Simulation summary

| Formula | Symmetry | Case | Functional | Result | lab value |
|---|---|---|---|---|---|
| GaZnHf$_4$O$_2$ | P$\bar{6}$m2 | - | DFT (PBEsol) | DOS within ~0.2 eV of E$_F$ 0.641 states/eV per atom; Hill shear modulus 59.11 GPa; Hill Young's modulus E$_H$ 157.1 GPa; elastic stiffness c11 218.2 GPa; elastic stiffness c12 98.34 GPa; elastic stiffness c13 132.8 GPa | - |
| Sc5Co4Pt | P4/mmm | - | DFT-LDA | DOS within ~0.2 eV of E$_F$ 0.616 states/eV per atom; spin polarization near E$_F$ 18.09 %; maximum local spin moment 0.448 μ_B | - |
| RuWHfC | P$\bar{6}$m2 | - | OFR2 | DOS within ~0.2 eV of E$_F$ 0.471 states/eV per atom | - |
| AuIr$_2$ScB$_2$ | Cmmm | - | DFT-LDA | DOS within ~0.2 eV of E$_F$ 0.413 states/eV per atom | - |
| AgCu$_4$Y | F$\bar{4}$3m | - | GAM | DOS within ~0.2 eV of E$_F$ 0.605 states/eV per atom | - |
| L10 AlMn | - | +0.5% uniaxial deformation along [100] | DFT (PBEsol) | DOS within ~0.2 eV of E$_F$ 0.542 states/eV per atom; mean Fermi velocity ⟨v$_F$⟩ 4.593 10⁵ m/s; spin polarization near E$_F$ -39.83 %; maximum local spin moment 2.310 μ_B; elastic strain energy 0.222 meV/atom; applied uniaxial stress (σ > 0 for tension) 1.054 GPa | unstrained AlMn (τ, P4/mmm): ordered moment = 1.94 μB (for Mn) |
| Pb$_2$SnCGe$_2$ | I$\bar{4}$m2 | +3.6% [001]/[110] shear strain | r2SCAN meta-GGA | DOS within ~0.2 eV of E$_F$ 0.236 states/eV per atom; elastic strain energy 3.871 meV/atom; stress in shear 1.300 GPa | - |
| NiYSb | P6$_3$/mmc | lattice fixed to that of YNiAs | DFT (PBEsol) | DOS within ~0.2 eV of E$_F$ 0.466 states/eV per atom; maximum local spin moment 0.000 μ_B | - |